First-principles data

NF3·3HF (space group R-3) by the Bethe-Salpeter equation for an X-ray absorption spectrum (on r2SCAN's bands) => cross-section at the first peak of the N K edge by the Bethe-Salpeter equation 25.07 Mb